First-principles data

At the PBEsol level, ZrSi5N8 [I-4] shows a D_calc of 3.872 g/cc, a mean nearest-neighbour distance of 1.759 Å, a lattice constant a of 6.687 Å, a cell length c of 6.592 Å and a Zr-site bond length averaged over the 4 nearest neighbours of 1.998 Å.
According to rev-vdW-DF2, WSeTe [P3m1] has a D_calc of 9.399 g/cc, a mean nearest-neighbour distance of 2.623 Å, a lattice constant a of 3.396 Å, a cell length c of 6.907 Å and a W-site bond length averaged over the 6 nearest neighbours of 2.658 Å.